Fe4Ir (space group I4/m, no. 87) ((100) biaxial strain, ε∥ = +2.4%, ε⊥ = 0) was studied in PBEsol+DMFT, where its largest lasting moment of a d shell in the paramagnet equals 2.161 μB and its largest instantaneous moment of a d shell equals 2.552 μB. FeNi4PdPt2 (space group P-4m2, no. 115) was studied in PBEsol+DMFT, where its largest lasting moment of a d shell in the paramagnet equals 2.683 μB and its largest instantaneous moment of a d shell equals 2.879 μB. Within PBEsol+DMFT, Bi2FeTa6 (space group P-62m, no. 189) (cell parameters taken from Ta6FeSb2) is found to have a largest lasting moment of a d shell in the paramagnet of 0.129 μB, a largest instantaneous moment of a d shell of 1.730 μB and a mass enhancement of the quasiparticles of 1.055. LiMnOP (space group Pmma, no. 51) was studied in PBEsol+DMFT, where its largest lasting moment of a d shell in the paramagnet equals 3.111 μB and its largest instantaneous moment of a d shell equals 3.349 μB. Within PBEsol+DMFT, CoCu3 (space group Cmmm, no. 65) (cell parameters taken from CoPt3) is found to have a largest lasting moment of a d shell in the paramagnet of 1.808 μB and a largest instantaneous moment of a d shell of 1.930 μB. Gd2Rh3Al (space group R-3m) was studied in PBEsol+DMFT, where its largest lasting moment of a d shell in the paramagnet equals 0.032 μB, its largest instantaneous moment of a d shell equals 1.185 μB and its mass enhancement of the quasiparticles equals 1.052. AlB2-type chromium diboride (biaxial ε∥ = -1.5%, (0001) plane) was studied in PBEsol+DMFT, where its largest lasting moment of a d shell in the paramagnet equals 0.821 μB, its largest instantaneous moment of a d shell equals 2.037 μB and its mass enhancement of the quasiparticles equals 2.102. Within PBEsol+DMFT, BiInMn2Pd4 (space group R-3m, no. 166) is found to have a largest lasting moment of a d shell in the paramagnet of 4.031 μB and a largest instantaneous moment of a d shell of 4.102 μB. Within PBEsol+DMFT, Fe6Ge4Si2Ti (space group P6/mmm, no. 191) is found to have a largest lasting moment of a d shell in the paramagnet of 0.899 μB, a largest instantaneous moment of a d shell of 1.876 μB and a mass enhancement of the quasiparticles of 2.200. Within PBEsol+DMFT, Fe6GaSn (space group P4/mmm) is found to have a largest lasting moment of a d shell in the paramagnet of 2.375 μB and a largest instantaneous moment of a d shell of 2.629 μB. Within PBEsol+DMFT, CoRh2 (space group C2/m, no. 12) is found to have a largest lasting moment of a d shell in the paramagnet of 0.954 μB, a largest instantaneous moment of a d shell of 1.730 μB and a mass enhancement of the quasiparticles of 1.883. Within PBEsol+DMFT, Ni2CuIn2 (space group P-3m1) is found to have a largest lasting moment of a d shell in the paramagnet of 0.063 μB, a largest instantaneous moment of a d shell of 0.959 μB and a mass enhancement of the quasiparticles of 1.261.